| crystal | case | functional | PE gain (t = 7.55 fs) [eV] | PE gain (t = 16 fs) [eV] | PE gain (t = 24.59 fs) [eV] | PE gain (t = 38.27 fs) [eV] | PE gain (t = 57.26 fs) [eV] | PE gain (t = 80.94 fs) [eV] |
|---|---|---|---|---|---|---|---|---|
| bare Si(111), with adatoms and rest atoms (2×2) | recoil ejection of Si from the surface, kick along the outward normal to the Si atom, which has 3 Si-Si bonds to the surface and lies 0.70 Å below the highest atom, 1.54 nm² cell at 0 K, one trajectory after a recoil of 7.681 eV | r2SCAN molecular dynamics | 0.88 | 2.78 | 4.37 | 5.72 | 6.59 | 6.88 |